First-principles data

orthorhombic BaPbO₃ / r2SCAN (remark: doubtful) / hole mass (harmonic mean over directions): 0.632 m_e
ScIn₂GaO₆ [R3], +2% biaxial strain in the (0001) plane, other dimensions held / r2SCAN / hole mass (harmonic mean over directions): 1.803 m_e